Simulation summary

In-site W complexed with added H near the boundary between amorphous Al2O3 and the (001) face of bixbyite In2O3, 0.9 Å past interface 1 into the bixbyite In2O3
functional: HISS
remark: one site in one model; one charge is only metastable; the passivant doesn't stay bonded at the defect; its depth differs with its charge; the same calculation in HSE06 missed its lab check
transition level above valence band of bixbyite In2O3 (+3/+2): 4.57 eV
transition level above valence band of bixbyite In2O3 (+3/+1): 4.05 eV